{"formula": "SrZrO3", "sg": "Pm-3m", "case": "at 20 GPa", "xc": "DFT (PBEsol)", "remark": "doubtful", "hole effective mass m_h* harmonically averaged over directions [m_0]": 1.140}